Computed values

Crystal, Symmetry, Case, Theory, Result
MnCoSb, "Fm-3m, cubic", "substitutional Si impurity at the Sb site (site 1 of 2), 1 in 8", DFT (PBEsol), a-axis length 11.29 Å; average nearest-neighbor distance at the 10-coordinate dopant site 2.632 Å; relative change in mean atomic volume -2.422 %
V3W5 (110), "P4/mmm, tetragonal", 10.9 Å film, hybrid DFT (HSE06), theoretical band-gap energy 0.00 eV